Computed values

GGA-PBE gives Li8CoS6 (P63cm) a formation energy of -1.02 eV per atom. PBE+U gives KCu2CoF7 (C2/c) a formation energy of -2.21 eV per atom.